Calculated properties

With r²SCAN, we obtain for the (10-11) surface plane of hexagonal MnCuP in P-62m a γ_surf of 0.9 J/m2.

With r²SCAN, we obtain for the (001) surface of V2Fe2C3 in C2/m a γ_surf of 1.6 J/m2.

Calculations on the (110) surface plane of orthorhombic LiBa3RuNb4O15 in Pmc21 with r²SCAN (remark: perhaps lowered by a distortion) yield a γ_surf of 1.1 J/m2.

With PBEsol, we obtain for the (10-10) surface plane of hexagonal Ru3Rh in P63/mmc a γ_surf of 2.8 J/m2.

Calculations on the (3-1-21) surface plane of rhombohedral Fe3RhSi4 in R3 with r²SCAN yield a γ_surf of 1.9 J/m2.

With r²SCAN, we obtain for the (10-10) surface plane of trigonal Nb2Fe in P-3m1 a γ_surf of 2.4 J/m2.

Calculations on the (102) surface of WMn4SiB2 in I4/mcm with r²SCAN yield a γ_surf of 2.2 J/m2.

With r²SCAN, we obtain for the (011) surface plane of orthorhombic Al2W3N6 in Cmcm a γ_surf of 2.4 J/m2.

Calculations on the (110) surface plane of cubic LiMn2Ga in F-43m with r²SCAN yield a γ_surf of 1.3 J/m2.

With r²SCAN, we obtain for the (110) surface plane of tetragonal K5Ag8TbF32 in P422 a γ_surf of 0.4 J/m2.

With r²SCAN, we obtain for the (03-31) surface plane of trigonal Ir2WO6 in P321 (remark: may be polar) a γ_surf of 1.9 J/m2.

With r²SCAN, we obtain for the (0001) surface plane of trigonal HfZr3Re6Zn2 in P3m1 a γ_surf of 1.7 J/m2.